According to PET-MAD-S 1.6 (machine-learned potential), SiS₂ in Pa3̄ (remark: doubtful: it includes the strain energy of another functional's geometry) has a structural energy difference relative to the P6322 form of 268.2 meV per atom.